Computed values

According to transition-state theory on RPBE//r²SCAN+rVV10, the reaction O-Ru(EtCp)* + H2O → O-Ru(OH)* + EtCpH (co-reactant's ligand exchange; following O-H* + Ru(EtCp)(dmpd) → O-Ru(EtCp)* + Hdmpd; the grafted Ru is bonded to one O and one OH of the surface; dmpd = 2,4-dimethylpentadienyl) on α-cristobalite SiO2(101) with 4.9 single silanols per nm² (1.63 nm² cell) (remark: r2SCAN+rVV10 missed its lab check on barriers; a lower path may exist; a spin crossing wasn't calculated; the products lie above the transition state) has a log10 of the rate of crossing the barrier in s⁻¹ (from the gas at 1 Torr, per free site, 100 °C) of -6.8, a log10 of the rate of crossing the barrier in s⁻¹ (from the gas at 1 Torr, per free site, 200 °C) of -5.2, a log10 of the rate of crossing the barrier in s⁻¹ (from the gas at 1 Torr, per free site, 300 °C) of -4.2, a log10 of the rate of crossing the barrier in s⁻¹ (from the gas at 1 Torr, per free site, 400 °C) of -3.4, a log10 of the rate constant of crossing the barrier in s⁻¹ (from the adsorbed state, 100 °C) of -0.9 and a log10 of the rate constant of crossing the barrier in s⁻¹ (from the adsorbed state, 200 °C) of 1.8.

At the transition-state theory on RPBE//r²SCAN+rVV10 level, the etch step (*Si)2(*SiH)Si(OH) + HCl(g) → (*Si)2SiCl(OH) + *SiH2 (HCl breaking the Si-Si dimer bond) on Si(100)-(2×1) with one OH and one H on each dimer, all OH on the same side of the dimer row (1.18 nm² surface cell) (remark: r2SCAN+rVV10 missed its lab check on barriers) shows a log10 of the rate of crossing the barrier in s⁻¹ (from the gas at 1 Torr, per free site, 25 °C) of -14.4, a log10 of the rate of crossing the barrier in s⁻¹ (from the gas at 1 Torr, per free site, 250 °C) of -7.2, a log10 of the rate of crossing the barrier in s⁻¹ (from the gas at 1 Torr, per free site, 600 °C) of -3.2 and a log10 of the rate constant of crossing the barrier in s⁻¹ (from the adsorbed state, 25 °C) of -6.2.

At the transition-state theory on ωB97M-V//r²SCAN+rVV10 level, the reaction SiCl2(g) + Cl* → SiCl3* (insertion in a surface bond) at a surface Si atom on Cl-covered Si0.5Ge0.5(001)-2×1, strained to the lattice of Si (−2.0%) (2.36 nm² cell) (remark: not checked against measurements; one random arrangement of the alloy) shows a log10 of the rate of crossing the barrier in s⁻¹ (from the gas at 1 Torr, per free site, 400 °C) of -1.0, a log10 of the rate of crossing the barrier in s⁻¹ (from the gas at 1 Torr, per free site, 600 °C) of -0.4, a log10 of the rate of crossing the barrier in s⁻¹ (from the gas at 1 Torr, per free site, 800 °C) of -0.1, a log10 of the rate of crossing the barrier in s⁻¹ (from the gas at 1 Torr, per free site, 1000 °C) of 0.2, a log10 of the rate constant of crossing the barrier in s⁻¹ (from the adsorbed state, 400 °C) of 7.7 and a log10 of the rate constant of crossing the barrier in s⁻¹ (from the adsorbed state, 600 °C) of 8.6.

At the transition-state theory on rev-vdW-DF2//r²SCAN+rVV10 level, the etch step *Ga + *OH + HF(g) → *Ga-F + H2O(g) (HF turning OH into H2O) on GaAs(110), with one OH on each top Ga and one H on each top As (1.35 nm² cell) (remark: not checked against measurements; the products lie above the transition state; the surface is metastable, as it has a lower form) shows a log10 of the rate of crossing the barrier in s⁻¹ (from the gas at 1 Torr, per free site, 600 °C) of 4.3, a log10 of the rate constant of crossing the barrier in s⁻¹ (from the adsorbed state, 25 °C) of 6.7, a log10 of the rate constant of crossing the barrier in s⁻¹ (from the adsorbed state, 250 °C) of 9.0 and a log10 of the rate constant of crossing the barrier in s⁻¹ (from the adsorbed state, 600 °C) of 10.1.

At the transition-state theory on r²SCAN+rVV10 level, the reaction SiCl3CH3(g) → SiCl2CH3* + Cl* (dissociative adsorption; SiCl2CH3 goes to the C atom and Cl to the Si atom) at an atom of a step's edge and the lower terrace's nearest (bare Si and bare C) on bilayer-stepped 4H-SiC(000-1), otherwise H-saturated (2.62 nm² surface cell) (remark: this method missed its lab check on barriers) shows a log10 of the rate of crossing the barrier in s⁻¹ (from the gas at 1 Torr, per free site, 1100 °C) of 0.0, a log10 of the rate of crossing the barrier in s⁻¹ (from the gas at 1 Torr, per free site, 1350 °C) of 0.2, a log10 of the rate of crossing the barrier in s⁻¹ (from the gas at 1 Torr, per free site, 1600 °C) of 0.3, a log10 of the rate constant of crossing the barrier in s⁻¹ (from the adsorbed state, 1100 °C) of 9.4, a log10 of the rate constant of crossing the barrier in s⁻¹ (from the adsorbed state, 1350 °C) of 9.7 and a log10 of the rate constant of crossing the barrier in s⁻¹ (from the adsorbed state, 1600 °C) of 10.0.

According to transition-state theory on r²SCAN+rVV10, the etch step (*Ge)(*GeH)2GeH + HF(g) → (*Ge)(*GeH)GeHF + *GeH2 (HF breaking the Ge-Ge chain bond) on Ge(110), with one H on each top Ge atom (1.36 nm² cell) (remark: this method missed its lab check on barriers) has a log10 of the rate of crossing the barrier in s⁻¹ (from the gas at 1 Torr, per free site, 25 °C) of -25.0, a log10 of the rate of crossing the barrier in s⁻¹ (from the gas at 1 Torr, per free site, 250 °C) of -12.9, a log10 of the rate of crossing the barrier in s⁻¹ (from the gas at 1 Torr, per free site, 600 °C) of -6.3 and a log10 of the rate constant of crossing the barrier in s⁻¹ (from the adsorbed state, 25 °C) of -18.6.

According to transition-state theory on r²SCAN+rVV10, the etch step (*N)SiF3 + HF(g) → *NH + SiF4(g) (HF breaking the last Si-N back bond; once the site has reacted with 2 HF) on amorphous Si3N4 with 4.3 F and 4.3 NH per nm² (at the Si that starts bonded to F at 1.57, F at 1.58, F at 1.58 and N at 1.67 Å, whose 1.67 Å bond breaks, 1.16 nm² cell) (remark: this method missed its lab check on barriers; its edge-sharing tetrahedra may be unusually reactive; one patch of a glass that a learned potential made; one site of one small amorphous model; the surface is metastable, as it has a lower form) has a log10 of the rate of crossing the barrier in s⁻¹ (from the gas at 1 Torr, per free site, 25 °C) of -7.0, a log10 of the rate of crossing the barrier in s⁻¹ (from the gas at 1 Torr, per free site, 250 °C) of -3.1, a log10 of the rate of crossing the barrier in s⁻¹ (from the gas at 1 Torr, per free site, 600 °C) of -1.0, a log10 of the rate constant of crossing the barrier in s⁻¹ (from the adsorbed state, 25 °C) of -3.1, a log10 of the rate constant of crossing the barrier in s⁻¹ (from the adsorbed state, 250 °C) of 3.0 and a log10 of the rate constant of crossing the barrier in s⁻¹ (from the adsorbed state, 600 °C) of 6.2.

At the transition-state theory on rev-vdW-DF2//r²SCAN+rVV10 level, the etch step CHF3(g) → CF2 (near the surface, with no covalent bond to it) + F (on 1 Al) + H (on 1 O) (CHF3 breaking its C-F bond) on clean (0001)-oriented α-Al2O3 slab (1.37 nm² surface cell) (remark: not checked against measurements) shows a log10 of the rate of crossing the barrier in s⁻¹ (from the gas at 1 Torr, per free site, 250 °C) of 3.5, a log10 of the rate of crossing the barrier in s⁻¹ (from the gas at 1 Torr, per free site, 600 °C) of 3.0, a log10 of the rate constant of crossing the barrier in s⁻¹ (from the adsorbed state, 25 °C) of 5.6, a log10 of the rate constant of crossing the barrier in s⁻¹ (from the adsorbed state, 250 °C) of 8.6 and a log10 of the rate constant of crossing the barrier in s⁻¹ (from the adsorbed state, 600 °C) of 10.3.